First-principles data

180°-twisted HfSe₂ bilayer shifted halfway from AbC AcB to AbC BaC stacking, at 4 GPa vertical pressure, sites listed from the bottom up, capitals for anions; r2SCAN+rVV10 (remark: not checked against measurements); ΔE (ΔH) relative to AbC AcB stacking 36.99 meV per unit cell; van der Waals gap (distance between facing atomic planes) 2.890 Å
antiparallel bilayer of HfS2 with its upper layer shifted 1/6 of the cell's long diagonal from AbC CbA stacking, under a vertical pressure of 8 GPa, sites lettered from the bottom, anions in capitals, AbC AcB is at 1/3; r2SCAN+rVV10 (remark: not checked against measurements); ΔE (ΔH) relative to AbC AcB stacking 174.16 meV per unit cell; van der Waals gap (distance between facing atomic planes) 2.778 Å; electrostatic potential jump from the vacuum below to the vacuum above 14.8 mV
bilayer ZrSe₂ in the antiparallel AbC CbA configuration, at 1 GPa vertical pressure, sites listed from the bottom up, capitals for anions; DFT-LDA (remark: not checked against measurements; rough, as the gap is nearly or fully closed); ΔE (ΔH) relative to AbC AcB stacking 93.61 meV per unit cell; van der Waals gap (distance between facing atomic planes) 3.287 Å
an antiparallel bilayer of PtS2 midway between AbC AcB and AbC BaC stacking, under a vertical pressure of 2 GPa, sites lettered from the bottom, anions in capitals; HSE06-D3(BJ) on r2SCAN+rVV10 geometries (remark: not checked against measurements; sensitive to the layer spacing, which this method didn't relax); ΔE (ΔH) relative to AbC AcB stacking 52.51 meV per unit cell
antiparallel bilayer of SnS2 with its upper layer shifted 1/6 of the cell's long diagonal from AbC CbA stacking, under a vertical pressure of 4 GPa, sites lettered from the bottom, anions in capitals, AbC AcB is at 1/3; r2SCAN+rVV10 (remark: not checked against measurements); ΔE (ΔH) relative to AbC AcB stacking 161.37 meV per unit cell; van der Waals gap (distance between facing atomic planes) 3.002 Å; electrostatic potential jump from the vacuum below to the vacuum above 11.2 mV
an antiparallel bilayer of PtSe2 midway between AbC AcB and AbC BaC stacking, under a vertical pressure of 8 GPa, sites lettered from the bottom, anions in capitals; HSE06-D3(BJ) on r2SCAN+rVV10 geometries (remark: not checked against measurements; sensitive to the layer spacing, which this method didn't relax); ΔE (ΔH) relative to AbC AcB stacking 112.31 meV per unit cell
bilayer SnSe₂ in the antiparallel AbC CbA configuration, at 8 GPa vertical pressure, sites listed from the bottom up, capitals for anions; r2SCAN+rVV10 (remark: not checked against measurements); ΔE (ΔH) relative to AbC AcB stacking 578.09 meV per unit cell; van der Waals gap (distance between facing atomic planes) 3.221 Å